Simulation summary

[r2SCAN meta-GGA] Co2Ga3 (#164): atomic volume = 13.5 Å^3/atom